First-principles data

a free-standing (010) film of 6 cation layers cut from polar orthorhombic (Pca21) Hf0.5Zr0.5O2, polar axis c, Hf and Zr in alternate planes, with 2 NH3 taken up on each face per 27 Å² cell
functional: r²SCAN+rVV10
remark: not checked against measurements; the lowest empty level may be a vacuum state; sensitive to the arrangement of H; the k-mesh can miss a band edge
electron affinity E_vac − EC (avg. of both sides): 0.45 eV
theoretical E_gap (counting any surface states): 4.13 eV

unsupported 6-cation-layer (100) slab cleaved from ferroelectric o-ZrO₂ (Pca21), c-axis polarization, 1 NH₃ added to each side of the slab, in-plane cell area 26 Å²
functional: HSE06 on r²SCAN+rVV10 geometries
remark: not checked against measurements; sensitive to the arrangement of H; the k-mesh can miss a band edge
electron affinity from the bulk CBM, averaged over both surfaces: 1.93 eV

a free-standing (110) film of 8 cation layers cut from monoclinic (P21/c) HfO2, with 1 × (3 O replaced by 2 N) on each face per 38 Å² cell
functional: r²SCAN+rVV10
remark: not checked against measurements; the k-mesh can miss a band edge
electron affinity from the bulk CBM, averaged over both surfaces: 1.71 eV

self-standing TiO₂(100) film of 6 cationic layers derived from the bulk brookite structure, indexed in a 9.2 × 5.4 × 5.1 Å basis, double-sided H₂O adsorption, 1 per side per 28 Å² cell
functional: one-shot HSE06 on r²SCAN+rVV10 orbitals and geometries
remark: not checked against measurements; sensitive to the arrangement of H; one-shot gaps come out too wide in this compound; the k-mesh can miss a band edge
electron affinity E_vac − EC (avg. of both sides): 3.95 eV
theoretical E_gap (counting any surface states): 4.25 eV